zirconium tantalum carbide (Zr₃Ta₂C₅), (100)-oriented film, ~14 Å thick ({211} of the parent cubic lattice), outermost Ta replaced by Cr
functional: HSE06
magnetic moment: 0.2 μB/atom

V3Mo2Pd [P4/mmm], (101) surface, 8.7 Å film
functional: r2SCAN
magnetic moment: 0.3 μB/atom